When the reaction SiMe3(NHSiMe3) → hmds* + H* (by N-H scission; SiMe3(NHSiMe3) = hexamethyldisilazane) on clean (110) surface of molybdenum (in-plane cell area 1.12 nm²) is calculated with r2SCAN+rVV10, the qB(reacting N, TS) from Bader charge analysis is -2.00 e and the qB(reacting H, TS) from Bader charge analysis is -0.04 e. We ran r2SCAN+rVV10 on the reaction N-H* + HfCl4 → N-HfCl3* + HCl on Si3N4 (amorphous, 4.3 F and 4.3 NH per nm² of surface) (in-plane cell area 1.16 nm²) (remark: one patch of a glass that a learned potential made; the slab has a lower form) and found that its qB(reacting N, TS) from Bader charge analysis is -2.11 e, its qB(reacting H, TS) from Bader charge analysis is 0.40 e, its qB(reacting Hf, TS) from Bader charge analysis is 2.44 e and its qB(reacting Cl, TS) from Bader charge analysis is -0.50 e.